Calculated properties

According to r2SCAN meta-GGA, the neutral point defect Vac_As (site 2 of 2) in Al2AsSb (P3m1, no. 156) (calculated in a cell of 32 atoms) has a mean outward shift of the defect site's first shell of neighbours of -0.119 Å and a largest shift of a host atom of 0.417 Å.
According to GGA-PBEsol, a (10-11) film of Pt2PdIn4 (thickness: approx. 7 Å, indexing: ordered cell, substitution: Mg for outermost In) has a mean distance to the nearest neighbour of 2.646 Å, a height between the outermost atoms of 5.133 Å and a distance from a replaced site to the nearest atom of the rest of the film of 2.632 Å.
According to MACE-MPA-0 (machine-learned potential), stannite Cu2CdGeS4 has a formation energy of -0.4 eV per atom.
At the r²SCAN+rVV10 level, a sheet of MnS6F2 (C2/m, no. 12) (1 monolayer) (remark: not the ground state) shows an ionization potential of 5.2 eV.